PET-MAD-S 1.6 (machine-learned potential) predicts that tetragonal Hf4CN2 in I4/mmm, #139 has a C44 of 142.9 GPa, a Poisson's ratio νH in the Hill approximation of 0.193, a longitudinal wave velocity of the polycrystalline aggregate of 5.414 km/s, an isotropic aggregate VS of 3.338 km/s and a Debye temperature from elastic constants of 460.1 K.
DFT-LDA predicts that TiRe in Pm-3m has a C44 of 80.81 GPa, a Poisson's ratio νH in the Hill approximation of 0.342, a longitudinal wave velocity of the polycrystalline aggregate of 5.320 km/s, an isotropic aggregate VS of 2.607 km/s and a Debye temperature from elastic constants of 359.1 K.